Simulation summary

crystal; case; method; remark; result
Sb substituting for Si at the Si(001)/SiO2 interface (abrupt model); 1.69·10¹⁴ at./cm²; r2SCAN; "a nearly equal site gives another shift; energies inside the oxide are probably several eV too high; an idealized interface; this method failed its lab check"; E_rel (O site, SiO2 interior, main interface site = 0) 1.11 eV
selenium replacing silicon at the interface between Er3Si5(0001) and Si(111); 1.3·10¹⁴ at./cm²; HSE06; "this method puts another site lower; a lone dopant may differ; an idealized interface; the same calculation in r2SCAN failed its lab check"; "relative energy E_rel on an interior Si lattice site (main interface site taken as zero) 1.86 eV; relative energy (Si site in the 3rd Si atomic layer vs. main interface site) 1.73 eV; ΔE (substituting for Si in Er3Si5 atomic layer 2, relative to the main interface site) -0.06 eV; E_rel (Si site, Er3Si5 interior, main interface site = 0) -0.81 eV"
aluminum replacing germanium at the interface between NiGe(101) and Ge(111); 1.79·10¹⁴ at./cm²; HSE06; "an idealized interface; the same calculation in r2SCAN failed its lab check"; "relative energy E_rel on an interior Ge lattice site (main interface site taken as zero) 1.22 eV; relative energy (Ge site in the 3rd Ge atomic layer vs. main interface site) 1.01 eV; energy change on moving the impurity from the main interface site to the Ge site in the first atomic layer of NiGe 0.12 eV; relative energy ΔE at the substitutional Ge site in the third atomic layer of NiGe (main interface site taken as zero) 0.00 eV; E_rel (Ge site, NiGe interior, main interface site = 0) 0.26 eV"
Sb in place of Si at the interface of Er3Si5(0001) on Si(111); 1.3×10¹⁴ per cm²; r2SCAN; "a lone dopant may differ; an idealized interface; this method failed its lab check"; E_rel (Si site, Er3Si5 interior, main interface site = 0) -0.45 eV
SiO2/Si(111):C_Si, interface site, graded model; 1.95·10¹⁴ at./cm²; r2SCAN; "energies inside the oxide are probably several eV too high; an idealized interface; this method failed its lab check"; E_rel (O site, SiO2 interior, main interface site = 0) 3.04 eV
Al in place of Si at the interface of NiSi(101) on Si(111); 1.95×10¹⁴ per cm²; r2SCAN; "an idealized interface; this method failed its lab check"; "relative energy ΔE at the substitutional Si site in the third atomic layer of NiSi (main interface site taken as zero) 0.00 eV; E_rel (Si site, NiSi interior, main interface site = 0) 0.31 eV"
Na interstitial at the interface between GaAs and the Ge(001) substrate; 1.55·10¹⁴ at./cm²; r2SCAN; -; "energy change on moving from the main interface site to an interstitial site in the bulk of germanium 0.09 eV; energy of an interstitial at the interface relative to the main interface site 0.00 eV; ΔE (interstitial in GaAs interior minus main interface site) 0.19 eV"
indium replacing silicon at the interface between NiSi(101) and Si(111); 1.95·10¹⁴ at./cm²; HSE06; "an idealized interface; the same calculation in r2SCAN failed its lab check"; "relative energy E_rel on an interior Si lattice site (main interface site taken as zero) 1.60 eV; relative energy (Si site in the 3rd Si atomic layer vs. main interface site) 1.26 eV; energy change on moving the impurity from the main interface site to the Si site in the first atomic layer of NiSi 0.00 eV; E_rel (Si site, NiSi interior, main interface site = 0) 1.01 eV"
In in place of Ge or Si at the interface of SiO2 on Si0.5Ge0.5(001); 1.62×10¹⁴ per cm²; HSE06; "energies inside the insulator are largely the cost of charging the slab; an idealized interface; this method failed its lab check"; "E_rel (Si site, Si0.5Ge0.5 interior, main interface site = 0) 0.21 eV; relative energy ΔE at the substitutional Si site in the third atomic layer of Si0.5Ge0.5 (main interface site taken as zero) 0.00 eV; relative energy ΔE at the substitutional Ge site in the third atomic layer of Si0.5Ge0.5 (main interface site taken as zero) 0.10 eV"
B in place of Si at the interface of Mo(110) on 4H-SiC(0001); 1.22×10¹⁴ per cm²; HSE06; "a lone dopant may differ; an idealized interface; the same calculation in r2SCAN failed its lab check on Si and Ge"; "ΔE(X_Si, 4H-SiC bulk) vs. main interface site 1.42 eV; substitutional site energy on the silicon sublattice, third atomic layer of 4H-SiC, with the main interface site as zero 0.30 eV; energy of the impurity substituting for Si in the first atomic layer of 4H-SiC, relative to the main interface site 0.00 eV"
Cl in an interstitial site at the interface between Y3Si5(0001) and the Si(111) substrate; 1.3·10¹⁴ at./cm²; HSE06; "another sort of site lies lower; a lone dopant may differ; an idealized interface; the same calculation in r2SCAN failed its lab check"; "energy change on moving from the main interface site to an interstitial site in the bulk of silicon 3.08 eV; energy of an interstitial at the interface relative to the main interface site 0.00 eV; ΔE (interstitial in Y3Si5 interior minus main interface site) 1.08 eV"
C in place of As at the interface of Al(001) on GaAs(001), ending in As; 1.56×10¹⁴ per cm²; r2SCAN; "an idealized interface; this method failed its lab check on Si and Ge"; "E_rel (As site, GaAs interior, main interface site = 0) 0.75 eV; energy change on moving the impurity from the main interface site to the As site in the 7th atomic layer of GaAs 0.65 eV; relative energy ΔE at the substitutional As site in the third atomic layer of GaAs (main interface site taken as zero) 0.35 eV; energy change on moving the impurity from the main interface site to the As site in the first atomic layer of GaAs 0.00 eV"
P substituting for Si at the Si(110)/SiO2 interface (abrupt model); 1.59·10¹⁴ at./cm²; r2SCAN; "a nearly equal site gives another shift; energies inside the oxide are probably several eV too high; an idealized interface; this method failed its lab check"; E_rel (O site, SiO2 interior, main interface site = 0) 0.95 eV
P in place of Si at the interface of TiSi(101) on Si(001); 1.69×10¹⁴ per cm²; r2SCAN; "an idealized interface; this method failed its lab check"; "ΔE (substituting for Si in TiSi atomic layer 2, relative to the main interface site) 0.00 eV; E_rel (Si site, TiSi interior, main interface site = 0) -0.02 eV"
interfacial O interstitial, NiGe(001) on Ge(001); 1.03·10¹⁴ at./cm²; r2SCAN; "another sort of site lies lower; the contact is strongly strained; an idealized interface; this method failed its lab check"; "energy change on moving from the main interface site to an interstitial site in the bulk of germanium 0.98 eV; energy of an interstitial at the interface relative to the main interface site 0.00 eV; E_rel (Ni site, NiGe interior, main interface site = 0) 1.71 eV; ΔE (interstitial in NiGe interior minus main interface site) 2.15 eV"
Si substituting for Ga at the As-terminated ErAs(001)/GaAs(001) interface; 1.56·10¹⁴ at./cm²; r2SCAN; "a nearly equal site gives another shift; a lone dopant may differ; an idealized interface; this method failed its lab check on Si and Ge"; "E_rel (Ga site, GaAs interior, main interface site = 0) 1.03 eV; substitutional impurity energy on the gallium site in the sixth atomic plane of GaAs, referenced to the principal interface site 0.58 eV; energy with respect to the main interfacial site when substituting for gallium in the fourth atomic layer of GaAs 0.09 eV; ΔE (substituting for Ga in GaAs atomic layer 2, relative to the main interface site) 0.00 eV"
Pb incorporated on Ge or Si sites at the boundary between the Ge layer and the underlying Si(110); 1.59·10¹⁴ at./cm²; HSE06; -; "relative energy E_rel on an interior Si lattice site (main interface site taken as zero) 0.00 eV; relative energy (Si site in the 3rd Si atomic layer vs. main interface site) 0.00 eV; substitutional impurity energy in the second atomic plane of germanium, referenced to the principal interface site 0.02 eV; relative energy E_rel on an interior Ge lattice site (main interface site taken as zero) 0.02 eV"
Cu interstitial at the interface between Si0.75Ge0.25 and the Si(110) substrate; 1.19·10¹⁴ at./cm²; r2SCAN; the alloy is an ordered stand-in; "energy change on moving from the main interface site to an interstitial site in the bulk of silicon 0.02 eV; energy of an interstitial at the interface relative to the main interface site 0.00 eV; ΔE (interstitial in Si0.75Ge0.25 interior minus main interface site) 0.08 eV"
N_Ge or N_Si at the Si0.5Ge0.5/Ge(001) heterointerface; 1.55·10¹⁴ at./cm²; r2SCAN; "another sort of site lies lower; the alloy is an ordered stand-in"; ΔE (interstitial in Si0.5Ge0.5 interior minus main interface site) -1.04 eV
Sb_Si at the NiSi2(110)/Si(110) interface; 1.59·10¹⁴ at./cm²; HSE06; "a nearly equal site gives another shift; an idealized interface; the same calculation in r2SCAN failed its lab check"; "relative energy E_rel on an interior Si lattice site (main interface site taken as zero) 0.65 eV; relative energy (Si site in the 3rd Si atomic layer vs. main interface site) 0.34 eV; substitutional impurity energy in the second atomic plane of silicon, referenced to the principal interface site 0.10 eV; substitutional impurity energy in the first atomic plane of silicon, referenced to the principal interfacial site 0.00 eV; E_rel (Si site, NiSi2 interior, main interface site = 0) 1.21 eV"
P substituting for As at the In0.25Ga0.75As/GaAs(001) heterointerface; 1.56·10¹⁴ at./cm²; r2SCAN; -; "E_rel (As site, GaAs interior, main interface site = 0) 0.01 eV; ΔE vs. main interface site (As site, GaAs atomic layer 8) 0.01 eV; energy with respect to the main interfacial site when substituting for arsenic in the fourth atomic layer of GaAs 0.01 eV; ΔE (substituting for As in GaAs atomic layer 2, relative to the main interface site) 0.01 eV; energy change on moving the impurity from the main interface site to the As site in the first atomic layer of In0.25Ga0.75As 0.00 eV; E_rel (As site, In0.25Ga0.75As interior, main interface site = 0) 0.00 eV"
Zn substituting for Al or In at the In0.5Al0.5As/InP(001) interface; 1.43·10¹⁴ at./cm²; r2SCAN; -; "E_rel (In site, InP interior, main interface site = 0) 0.08 eV; energy change on moving the impurity from the main interface site to the In site in the 7th atomic layer of InP 0.08 eV; relative energy ΔE at the substitutional In site in the third atomic layer of InP (main interface site taken as zero) 0.03 eV; energy change on moving the impurity from the main interface site to the In site in the first atomic layer of InP 0.00 eV; ΔE (substituting for Al in In0.5Al0.5As atomic layer 2, relative to the main interface site) 0.00 eV; E_rel (In site, In0.5Al0.5As interior, main interface site = 0) 0.06 eV"
Cl as an interstitial at the interface of SiO2 on 4H-SiC(0001); 1.74×10¹⁴ per cm²; HSE06; "a nearly equal site gives another shift; energies inside the oxide are probably several eV too high; an idealized interface; this method failed its lab check"; "ΔE of the interstitial in bulk 4H-SiC, referenced to the main interface site 5.58 eV; energy of an interstitial at the interface relative to the main interface site 0.00 eV; ΔE (interstitial in SiO2 interior minus main interface site) -2.24 eV"
B_Si at the CoSi2(110)/Si(110) interface; 1.59·10¹⁴ at./cm²; HSE06; "another sort of site lies lower; the contact is strongly strained; an idealized interface; the same calculation in r2SCAN failed its lab check"; "relative energy E_rel on an interior Si lattice site (main interface site taken as zero) 0.74 eV; relative energy (Si site in the 3rd Si atomic layer vs. main interface site) 0.25 eV; substitutional impurity energy in the second atomic plane of silicon, referenced to the principal interface site 0.00 eV; substitutional impurity energy in the first atomic plane of silicon, referenced to the principal interfacial site 0.11 eV; E_rel (Si site, CoSi2 interior, main interface site = 0) 1.43 eV"